Task: estimate the r2SCAN+rVV10 result for RbNaNpCl6 [P-31c].
Answer: calculated least direct gap 1.88 eV and calculated band gap with spin-orbit coupling 1.64 eV